1. bare Mo(110) slab, reaction [C4H9S]* + MoOF4 → F* + [C4H9S]MoOF3* at a full inhibitor layer of butanethiol (bound by BuSH → C4H9S* + ½ H2; 5.9 per nm²), cell footprint 1.54 nm²: r2SCAN+rVV10 (remark: not checked against measurements; from a constrained structure, not a true saddle; the top may be a constrained point on the way into the layer) apparent barrier (transition state vs. separated reactants) -0.25 eV
2. gas-phase reaction Ir(iPr-amd)(cod) → Ir(cod) + iPr-amd, cod: 1,5-cyclooctadiene, iPr-amd: N,N'-diisopropylacetamidinato: a collision-limit estimate on PBE0-D3(BJ) (remark: not checked against measurements) maximum possible log10 k∞ at 200 °C, k∞ in s⁻¹ -28.6, maximum possible log10 k∞ at 300 °C, k∞ in s⁻¹ -19.7, maximum possible log10 k∞ at 400 °C, k∞ in s⁻¹ -13.5